DFT results

At the optB88-vdW level, Zr3Cu2Au2Pb2 (space group #38) (remark: doubtful: the cell and its end members may not have kept one structure) shows an energy relative to the composition-weighted average of Zr3Cu4Pb2 and Zr3Au4Pb2 in their P-62m forms of 3.301 meV atom⁻¹.